## strontium chromium tantalum oxide (Sr$_{4}$CrTaO$_{8}$) (Cmmm, orthorhombic)
r2SCAN+U results
hole eff. mass (b direction): 5.0 m₀
hole effective mass along [100]: 9.4 m₀
m*$_{h}$,∥c: 34 m₀

## Li2YNpTe4 (P2/m)
r2SCAN+rVV10 results
hole eff. mass (b direction): 0.22 m₀
m*$_{h}$,∥c: 3.9 m₀

## RbK3Mo2O8 (P-3m1)
r2SCAN results
m* of holes parallel to the (001) plane: 6.7 m₀
m*$_{h}$,∥c: 46 m₀

## HoRbP$_{4}$O$_{12}$ (P2$_{1}$/c, monoclinic)
r2SCAN results
valence-band hole effective mass at an angle of 5° to a: 21 m₀
hole eff. mass (b direction): 34 m₀

## C$_{12}$H$_{24}$N$_{3}$O$_{12}$Sm (R3, rhombohedral)
r2SCAN+rVV10 results
m* of holes parallel to the (001) plane: 29 m₀
m*$_{h}$,∥c: 7.9 m₀

## Cu2Cr3TaS8 (Pmna)
r2SCAN results
hole eff. mass (b direction): 0.32 m₀
m*$_{h}$,∥c: 1.1 m₀
hole effective mass along [100]: 1.6 m₀

## potassium silver fluoride (K$_{3}$AgF$_{6}$) (P2$_{1}$/c, monoclinic)
r2SCAN results
out-of-plane hole effective mass (⊥ ab): 11 m₀
hole eff. mass (b direction): 14 m₀
hole effective mass along [100]: 16 m₀

## titanium palladium gallium antimonide (Ti$_{2}$Pd$_{2}$GaSb) (I-42d, tetragonal)
r2SCAN results
m* of holes parallel to the (001) plane: 1.5 m₀
m*$_{h}$,∥c: 1.5 m₀

## sodium erbium zirconium sulfide (Na$_{3}$Er$_{3}$ZrS$_{8}$) (R-3m, rhombohedral)
r2SCAN results
m* of holes parallel to the (001) plane: 0.62 m₀
m*$_{h}$,∥c: 5.6 m₀

## Cs2NaSc3F12 (R-3m)
r2SCAN results
m* of holes parallel to the (001) plane: 20 m₀
m*$_{h}$,∥c: 4.4 m₀

## Ba4Bi2O (P21/m)
r2SCAN+rVV10 results
valence-band hole effective mass at an angle of 13° to c: 0.30 m₀
hole eff. mass (b direction): 1.4 m₀
hole effective mass m$_{h}$* at 13° from the (100) normal: 3.5 m₀

## K$_{2}$Fe$_{2}$O(C$_{2}$O$_{4}$)$_{2}$Cl$_{2}$·4H$_{2}$O (Fdd2, orthorhombic)
r2SCAN+U+rVV10 results
hole eff. mass (b direction): 4.4 m₀
hole effective mass along [100]: 9.4 m₀
m*$_{h}$,∥c: 21 m₀

## Bi7O5F11 (C2)
r2SCAN results
out-of-plane hole effective mass (⊥ ab): 3.2 m₀
hole effective mass along [100]: 24 m₀

## CsTeSe$_{3}$ (P2$_{1}$/c, monoclinic)
r2SCAN+rVV10 results
hole eff. mass (b direction): 0.28 m₀
m$_{h}$* at 4° from [101]: 0.37 m₀
m$_{h}$* at 28° from [10−1]: 2.3 m₀

## AmOS (Cmce, orthorhombic)
r2SCAN results
m*$_{h}$,∥c: 5.1 m₀
hole eff. mass (b direction): 8.8 m₀
hole effective mass along [100]: 17 m₀

## Rb$_{6}$OSe$_{2}$ (P-3m1, trigonal)
r2SCAN+rVV10 results
m* of holes parallel to the (001) plane: 25 m₀
m*$_{h}$,∥c: 22 m₀

## PO$_{2}$F (P2$_{1}$2$_{1}$2$_{1}$, orthorhombic)
r2SCAN+rVV10 results
m*$_{h}$,∥c: 4.8 m₀
hole eff. mass (b direction): 5.4 m₀
hole effective mass along [100]: 5.5 m₀

## GeO$_{2}$ (R32, rhombohedral)
r2SCAN results
m* of holes parallel to the (001) plane: 4.5 m₀
m*$_{h}$,∥c: 1.6 m₀

## MnGa2I4Br4 (C2/m)
r2SCAN+U+rVV10 results
hole effective mass at 23° from the normal to the ab plane: 4.4 m₀
hole eff. mass (b direction): 5.3 m₀
m$_{h}$* at 3° from [10−1]: 12 m₀

## Li$_{5}$SbS$_{3}$I$_{2}$ (Pnnm, orthorhombic)
r2SCAN results
hole effective mass along [100]: 0.82 m₀
m*$_{h}$,∥c: 37 m₀

## silver copper indium telluride (Ag$_{3}$CuIn$_{4}$Te$_{8}$) (P-4, tetragonal)
r2SCAN+rVV10 results
m* of holes parallel to the (001) plane: 0.54 m₀
m*$_{h}$,∥c: 0.55 m₀

## Cs$_{3}$HIBr (P2$_{1}$/m, monoclinic)
r2SCAN+rVV10 results
hole eff. mass (b direction): 2.0 m₀
hole effective mass at 6° from the normal to the ab plane: 48 m₀

## C$_{12}$H$_{11}$CdN$_{9}$O$_{3}$ (C2, monoclinic)
r2SCAN+rVV10 results
m*$_{h}$,∥c: 13 m₀
hole eff. mass (b direction): 22 m₀

## ZrNa$_{2}$GeO$_{5}$ (P2$_{1}$/c, monoclinic)
r2SCAN results
hole eff. mass (b direction): 0.58 m₀